Calculations on ZnSiO3 [R32] (-1.5% biaxial strain in the (0001) plane) with GW (G0W0 from PBE) yield a calculated lowest direct bandgap of 6.197 eV.